Calculated properties

r2SCAN predicts that MnNiO<sub>6</sub>Sr<sub>2</sub> [R-3m, No. 166] (remark: the magnetic order is undecided) has a net magnetic moment of 0.30 μB per atom. r2SCAN predicts that BeGeLi<sub>2</sub>O<sub>4</sub> [I-4, No. 82] has a net magnetic moment of 0.00 μB per atom. r2SCAN gives AuNa<sub>3</sub>S<sub>2</sub> [Ibam, No. 72] a net magnetic moment of 0.00 μB per atom. r2SCAN+rVV10 gives BrH<sub>2</sub>MgN [C222<sub>1</sub>, No. 20] a net magnetic moment of 0.00 μB per atom. r2SCAN predicts that AsNaTe<sub>2</sub> [R-3m, No. 166] has a net magnetic moment of 0.00 μB per atom. r2SCAN+D4 predicts that Cl<sub>3</sub>I<sub>5</sub>P [P-1, No. 2] has a net magnetic moment of 0.00 μB per atom. r2SCAN gives Rb5Tl2In2I9 [P-6m2] a net magnetic moment of 0.00 μB per atom. r2SCAN+rVV10 predicts that BiBr<sub>5</sub>Ca<sub>4</sub> [C2/m, No. 12] has a net magnetic moment of 0.00 μB per atom. r2SCAN+U predicts that Cl<sub>6</sub>CrInRb<sub>2</sub> [P2<sub>1</sub>/c, No. 14] has a net magnetic moment of 0.00 μB per atom. r2SCAN+rVV10 gives I<sub>3</sub>Zr [P6<sub>3</sub>/mcm, No. 193] a net magnetic moment of 0.00 μB per atom. r2SCAN predicts that LiNaO [P4/nmm, No. 129] has a net magnetic moment of 0.00 μB per atom. r2SCAN predicts that KLaMn4As4 [P4/mmm] has a net magnetic moment of 0.00 μB per atom. r2SCAN gives Ca(O2)2 [C2/m] (remark: the magnetic order is undecided) a net magnetic moment of 0.40 μB per atom. HSE06 gives fluoroperovskite CaCsF<sub>3</sub> a net magnetic moment of 0.00 μB per atom. r2SCAN+U predicts that F<sub>6</sub>MoNa<sub>3</sub> [P2<sub>1</sub>/c, No. 14] (remark: the magnetic order is undecided) has a net magnetic moment of 0.30 μB per atom. r2SCAN predicts that Fe<sub>2</sub>MnSb [Fm-3m, No. 225] has a net magnetic moment of 0.00 μB per atom. PBE gives TiAl2Si [I-4m2] a net magnetic moment of 0.00 μB per atom. PBE predicts that Nd<sub>5</sub>Sb<sub>3</sub> [P6<sub>3</sub>/mcm, No. 193] (remark: 4f moments left out) has a net magnetic moment of 0.00 μB per atom. r2SCAN gives AsSScZn [P6<sub>3</sub>mc, No. 186] a net magnetic moment of 0.00 μB per atom. r2SCAN gives CoLiO2 [#5] (remark: the magnetic order is undecided) a net magnetic moment of 0.20 μB per atom. r2SCAN gives Zr2SiC [P63/mmc] a net magnetic moment of 0.00 μB per atom. r2SCAN gives Pt2CuAl [Cmmm] a net magnetic moment of 0.00 μB per atom. r2SCAN gives FeGeNi [Pnma, No. 62] a net magnetic moment of 0.00 μB per atom. r2SCAN+U predicts that Br<sub>2</sub>Cs<sub>2</sub>MnO<sub>6</sub>V<sub>2</sub> [Cmm2, No. 35] has a net magnetic moment of 0.00 μB per atom.